Task: estimate the transition-state theory on r2SCAN+rVV10 result for a single copper adatom on copper (100) with nickel on a quarter of the top-layer lattice sites (remark: not checked against measurements; the added element's arrangement is assumed; the prefactor is assumed, and may be tenfold off).
Answer: adatom-surface atom exchange rate per path at 25 °C 0.0070 s⁻¹, adatom-surface atom exchange rate per path at 100 °C 6.4 s⁻¹, adatom-surface atom exchange rate per path at 250 °C 15000 s⁻¹ and adatom-surface atom exchange rate per path at 400 °C 1.1e+06 s⁻¹